Simulation summary

## 4-atom Bi cluster on the β-Si₃N₄(101̄0) surface terminated by 4.5 NH₂ and 4.5 NH per nm², lowest-energy flat-lying configuration
r2SCAN+rVV10 results
closest Bi···Bi contact within the cluster: 2.90 angstrom
shortest adsorbate–N(surface) distance: 2.52 angstrom
Σq_Bader over the cluster atoms: -0.05 e
Hirshfeld-partitioned net spin moment on the supported cluster: 0.0 μ_B
adhesion energy relative to the free cluster frozen in its supported geometry (positive = bound): 1.41 eV